Calculated properties

LaCuAuGaGe (space group Imm2), 1 + 1 superlattice by r2SCAN -> avg. distance from Ga to its 5 NNs 2.536 Å
IrGaSi (space group P2/c), 2 + 2 superlattice by r2SCAN -> avg. distance from Ga to its 5 NNs 2.647 Å, avg. distance from Si to its 5 NNs 2.455 Å